DFT results

According to r2SCAN+D3(BJ), TaHf2S3Se3 in R3 has a ΔHf of -1.47 eV per atom.

At the PET-OMat-S (machine-learned potential) level, a neutral Ta vacancy (14-fold site) in Ta4Nb3W in P4/mmm (32-atom cell, from the pure elements) shows a formation energy of 3.69 eV.

According to DFT-r2SCAN, the (0 0 1) facet of BiZr in P2_13 (slab thickness = 5.8 Å) has a vacuum work function of 4.40 eV.

According to r2SCAN+SOC, a neutral Si vacancy in Mo2SiGe3 in Cm (36-atom cell, from the pure elements) (remark: doubtful: it includes the strain energy of another functional's geometry) has a formation energy of 2.24 eV.

According to optB86b-vdW, Co2Ni3 in C2/m (remark: doubtful: it includes the strain energy of another functional's geometry) has a ΔHf of 0.00 eV per atom.

At the MACE-MPA-0 (machine-learned potential) level, the (0 0 1) facet of GaRh6Sc5 in Immm (slab thickness = 20.0 Å) shows a surface energy γ of 1.61 J/m².

According to HSE12, Sc9SbGe6 in P-6 (dopants on nearby sites) (remark: doubtful: it includes the strain energy of another functional's geometry) has an energy of the pair relative to the two isolated defects of 0.526 eV.

According to DFT-PBEsol, a (110) film of Ti3Co2Cu (about 8 Å thick) has a calculated energy gap of 0.00 eV.

At the DFT-r2SCAN level, the (3 1 1) facet of L12 AlPt3 (slab thickness = 5.8 Å) (remark: doubtful: the cells may differ in a second way, such as a distortion that only some of them made, so their differences needn't come from the stated change) shows a surface energy γ of 2.01 J/m².

According to OFR2, TaWCr2 in Fm-3m has a DOS near EF (about ±0.4 eV) of 0.630 states/eV per atom.

According to HISS, the (001) surface of CsBH4 in F-43m (7.2 Å film) has a calculated smallest direct gap of 7.197 eV.

According to HSE06+D3(BJ), TaWS3Se in Pm has a DOS near EF (about ±0.4 eV) of 0.306 states/eV per atom.

At the DFT (LDA) level, a film with its surfaces parallel to the (001) planes of Ga5NiIr6 (film thickness ~13 Å, {110}-oriented with respect to the parent cubic axes, In in place of the outermost Ga) shows a DOS near EF (about ±0.2 eV) of 0.646 states/eV per atom and a maximum atom-resolved spin moment of 0.000 μ_B.

At the DFT-r2SCAN level, a neutral La-on-Sc antisite (La_Sc) in ZnSc2La in P4/mmm (32 atoms per supercell) shows a DOS near EF (about ±0.4 eV) of 1.096 states/eV per atom.

According to DFT-r2SCAN, a Re atom occupying a Cu lattice site (Re_Cu) in CuCNS in P6_3mc (1 of 8 replaced) has a calculated gap between the highest occupied and lowest unoccupied levels of 0.712 eV.

According to DFT-PBEsol, the (10-10) facet of Ir3VCa2 in P6_3/mmc (slab thickness = 4.7 Å) has a surface energy γ of 1.65 J/m².